Computed values

TiAl (titanium aluminide) in #123, migration of the oxygen interstitial | RPBE on rescaled r2SCAN geometries (remark: not checked against measurements; run without spin, though r2SCAN would give the crystal moments; a lower path may have been missed; reaching this path from the most stable site may cost more) | diffusion barrier in the (001) plane without zero-point correction: 1.18 eV | migration energy Em within the (001) plane including r2SCAN ZPE: 1.15 eV